According to r2SCAN, ScHo3Pb4O14 (R-3m, no. 166) (remark: 4f moments left out) has a magnetic moment of 0.0 μB per atom.
According to r2SCAN, VBi9O16 (P-4, no. 81) has an energy above competing phases of 33 meV/atom.
At the r2SCAN level, BiCaKF6 (Cmcm, no. 63) shows a density of 4.87 g/cm³ and a cohesive energy of 4.41 eV/atom.
At the r2SCAN level, Sc2O2Te (P21/m, no. 11) shows a binding energy of a hydrogen-like donor of 43.7 meV, an orbital radius of a hydrogen-like donor of 8.3 Å and a static permittivity that screens a point charge of 20.0.
At the r2SCAN level, Mg2HfN3 (C2/m) shows a density of 6.77 g/cm³, an energy above competing phases of 170 meV/atom, a cohesive energy of 5.23 eV/atom and a states at Fermi level of 0.50 per eV per atom.
At the PBEsol level, Pd3MgTe4 (P-3m1, no. 164) shows a density of 8.03 g/cm³, an energy above competing phases of 53 meV/atom and a states at Fermi level of 0.50 per eV per atom.
At the r2SCAN level, NaB4C2N3 (C2/c) shows a formation energy of -0.9 eV per atom.
At the r2SCAN level, V2Sc3C4 (R-3m, no. 166) shows a calculated band gap of 0.0 eV.